DFT results

With r2SCAN, we obtain for tetragonal Pd5Cu2In2 [P4_2/mnm] a density of 10.78 g cm⁻³, a ΔE vs. competing phases of 55 meV atom⁻¹, an E_coh of 4.05 eV/atom and a DOS at the Fermi level of 0.34 per eV per atom.
Calculations on orthorhombic GePS [P222_1] with r2SCAN yield a density of 3.10 g cm⁻³, a ΔE vs. competing phases of -16 meV atom⁻¹ and an E_coh of 3.63 eV/atom.
With r2SCAN, we obtain for cubic TiAuGa [F-43m] a density of 9.44 g cm⁻³ and an E_coh of 4.12 eV/atom.
With r2SCAN, we obtain for rhombohedral Ba3SrGa3Al3O12Te [R3] a density of 4.08 g cm⁻³, a ΔE vs. competing phases of 23 meV atom⁻¹ and an E_coh of 5.57 eV/atom.
Calculations on Cd4SeS3 [Pmn21] with r2SCAN+rVV10 yield a density of 5.02 g cm⁻³, a ΔE vs. competing phases of 2 meV atom⁻¹ and an E_coh of 2.93 eV/atom.
Calculations on orthorhombic CaPt3O6 [Immm] with r2SCAN yield a density of 10.34 g cm⁻³, a ΔE vs. competing phases of 121 meV atom⁻¹ and an E_coh of 4.74 eV/atom.
With PBEsol, we obtain for Sc5Cu12Al12 [I-43m] a density of 5.18 g cm⁻³, a ΔE vs. competing phases of 105 meV atom⁻¹ and a DOS at the Fermi level of 0.38 per eV per atom.
With r2SCAN+rVV10, we obtain for tetragonal Ba2ErTaO6 [I4/m] a density of 8.08 g cm⁻³ and a ΔE vs. competing phases of -104 meV atom⁻¹.
With r2SCAN+rVV10, we obtain for monoclinic Li3Ti4Pd2Pt2In3Sn [Cm] a density of 8.61 g cm⁻³, a ΔE vs. competing phases of 12 meV atom⁻¹ and an E_coh of 4.45 eV/atom.
Calculations on rhombohedral LiMgScTeSe2 [R3m] with r2SCAN yield a density of 4.11 g cm⁻³, a ΔE vs. competing phases of 46 meV atom⁻¹ and an E_coh of 3.97 eV/atom.
Calculations on monoclinic Sr3Pb2Ti6SnO18 [Cm] with r2SCAN yield a density of 5.81 g cm⁻³, a ΔE vs. competing phases of 23 meV atom⁻¹ and an E_coh of 6.10 eV/atom.
With r2SCAN, we obtain for orthorhombic Be5O4F2 [Amm2] a density of 2.83 g cm⁻³, a ΔE vs. competing phases of 139 meV atom⁻¹ and an E_coh of 5.90 eV/atom.
Calculations on monoclinic LaMgVO5 [P2_1/c] with r2SCAN+U yield a density of 4.30 g cm⁻³ and a ΔE vs. competing phases of 97 meV atom⁻¹.
Calculations on rhombohedral Ca2Sn3O8 [R-3m] with r2SCAN yield a density of 5.18 g cm⁻³, a ΔE vs. competing phases of 27 meV atom⁻¹ and an E_coh of 5.15 eV/atom.
With r2SCAN, we obtain for monoclinic CuB3SeS3 [C2/m] a density of 3.75 g cm⁻³ and an E_coh of 4.58 eV/atom.
With r2SCAN+rVV10, we obtain for Ge3P7Se3 [P21] a density of 3.90 g cm⁻³, a ΔE vs. competing phases of 35 meV atom⁻¹ and an E_coh of 3.55 eV/atom.